Computed values

r2SCAN run on Cu2GeS2Se (Imm2), (010) surface, 22.4 Å film finished: average nearest-neighbor distance = 2.260 angstrom, film thickness measured between the outermost atomic centers = 20.78 angstrom, minimum interatomic distance = 2.199 angstrom
r2SCAN run on Pt2GaSi (P21/m), (001) surface, 12.5 Å film finished: average nearest-neighbor distance = 2.436 angstrom, film thickness measured between the outermost atomic centers = 11.27 angstrom, minimum interatomic distance = 2.383 angstrom